Computed values

Compound & Symmetry & Theory & Result \\
\hline
AgAuMgLa & R3m & PBEsol & direction-averaged resistivity scaling figure of merit (ρ$_{0λ}$) 11.68 10⁻¹⁶ Ω m²; in-plane ρ$_0$ × λ (⊥ c) 9.671 10⁻¹⁶ Ω m²; ρλ product along [001] 19.98 10⁻¹⁶ Ω m²; VRH Poisson's ratio 0.329; isotropic aggregate V$_P$ 3.474 km/s; polycrystalline transverse sound velocity 1.754 km/s \\
Mg6LaZr & P4/mmm & TPSS & enthalpy of formation 0.0 eV/atom \\